## CuHgInTe3 (Cm), (010) surface, 6.7 Å film
PET-OMat-S (machine-learned potential) results
surface energy per unit area: 0.23 J m-2

## Sc4ZrPd5 (110) (P4/mmm, no. 123), t_film = 9.1 Å
PET-MAD-S 1.6 (machine-learned potential) results
surface energy per unit area: 1.32 J m-2

## La2YNi (110) (P4mm, no. 99), t_film = 9.8 Å
vdW-DF results
remark: doubtful: it includes the strain energy of another functional's geometry
surface energy per unit area: 0.91 J m-2

## SrTiF6 (R-3m), (11-20) surface, 7.2 Å film
PET-MAD-S 1.6+D3(BJ) (machine-learned potential) results
surface energy per unit area: 0.27 J m-2